DFT results

## NiAl (#166)
HSE03 results
computed electronic band gap: 0.00 eV
experimental value: NiAl (CsCl structure, Pm-3m): band gap = 0 eV (metallic, no gap)

## TiRuNiSi3 (R3m), on the lattice of WRuNiSi3
LDA results
density of states N(E) averaged over approximately EF ± 0.2 eV: 0.484 states/eV per atom

## CoPt7 (#225), +2% (001) biaxial strain, out-of-plane dimension fixed
HISS results
remark: doubtful
net magnetization: 0.68 μB/atom

## InAl4AsSb4 (#44), in the GaAl4AsSb4 lattice
GGA-PBEsol results
hole eff. mass (directional harmonic avg.): 0.175 m_e

## Ca3Mg (#63), uniaxial strain ε = +1.5% along [001]
MEAM (force field) results
E_strain: 0.783 meV atom⁻¹
uniaxial stress (tension positive): 0.437 GPa

## BeCd4Se3Te2 (#44), in the BeZn4Se3Te2 lattice
GGA-PBEsol results
electron band mass: 0.13 m_e

## Ru2Pt2PdMn2Ni (#12), in the Fe2Pt2PdMn2Ni lattice
N12 results
remark: doubtful
density of states N(E) averaged over approximately EF ± 0.2 eV: 1.346 states/eV per atom
spin polarization around the Fermi energy: 27.57 %
maximum site-projected spin moment: 3.186 μ_B

## Be3HgSe4 (P-43m)
HSE06 results
electron band mass: 0.17 m_e